Calculated properties

formula & space group & system & functional & remark & result \\
\hline
ordered AlAs$_{0.5}$Sb$_{0.5}$(010) surface & #166 & 3.8 Å film & optB88-vdW & - & workfunction 4.89 eV \\
AgVF$_{6}$ & #132 & neutral $\mathrm{Vac_{V}}$, 32-atom cell & DFT-PBEsol & doubtful: the moment doesn't fit the electron count, so bands are partly filled on this k-mesh & total spin moment per cell 1.133 μB; maximum site-projected spin moment 0.324 μB \\
α-osmium tetraphosphide(010) surface & - & 14.0 Å film & hybrid DFT (HSE06) & - & E$_{vac}$ − E$_{CBM}$ 4.75 eV \\
ordered In$_{0.25}$Ga$_{0.75}$P & #38 & $\mathrm{N_{P}}$ (next to 4 Ga), 1 in 16 & EV93 & - & computed max. energy gap near E$_{F}$ 0.633 eV; computed HOMO-LUMO energy gap ΔE$_{HL}$ 0.633 eV \\